[HISS] monoclinic hafnium(IV) oxide, substitutional Cu impurity at the Hf site, total magnetic moment 2 μB for q = -1 and 1 μB for q = -2, metastable configuration at q = -2 (remark: the spin is unsure; the host also self-traps holes; from an extrapolated curve; such barriers missed their lab check, and real ones can be far lower): classical capture barrier from the configuration-coordinate curves (hole capture at charge -2) = 0.25 eV